According to PBEsol on rescaled r2SCAN geometries, a pair of C atoms occupying interstitial sites in cubic copper (Cu) (#225) (108-site cell, d(C–C) = 1.34 Å, 3 bridging host atoms, one C 4-fold and one 6-fold coordinated by Cu) (remark: not checked against measurements) has a binding energy (positive for attraction) of -0.311 eV.